First-principles data

[HSE06-D3(BJ)//r²SCAN+rVV10] Si(100)-(2×1):Cl with one Cl on each dimer atom, etch step (*Si)GeCl3 + Cl(g) → *Si• + GeCl4(g) (Cl• breaking the last Ge-Si back bond, from the Ge side; once the site has reacted with 2 Cl2; Ge in place of the reacting Si atom), 1.18 nm² cell (remark: this method missed its lab check on barriers; a lower path may exist; includes the strain of a crowded layer; its electronic state is in doubt; semilocal DFT tends to lower or remove radicals' barriers): reverse activation energy from the adsorbed products = 4.21 eV
[RPBE//r²SCAN+rVV10] OH-terminated α-cristobalite SiO2(101), 4.9 single SiOH/nm², reaction O-Hf(NEtMe)3* + MeNH2 → O-Hf(NHMe)(NEtMe)2* + HNEtMe (co-reactant's ligand exchange; following O-H* + Hf(NEtMe)4 → O-Hf(NEtMe)3* + HNEtMe; the grafted Hf is bonded to one O and one OH of the surface), 1.63 nm² cell (remark: r2SCAN+rVV10 missed its lab check on barriers; a barrierless path may exist; a lower path may exist; other bonds change too): reverse activation energy from the adsorbed products = 0.95 eV
[rev-vdW-DF2//r²SCAN+rVV10] otherwise hydrogen-terminated Si(001) 2x1 surface, reaction GeH3* + H* → GeH2* + H2(g) (elimination from an adsorbed fragment; the group's H leaves with the other site's H) at the two atoms of one dimer (Ge-GeH3 and Ge-H), 2.36 nm² cell (remark: not checked against measurements; may be too high, as the path was followed without spin; the path's product lies well above the lowest): reverse activation energy from the adsorbed products = 0.04 eV, ΔE‡_overall, largest rise from any state to a subsequent one, desorption step included = 1.79 eV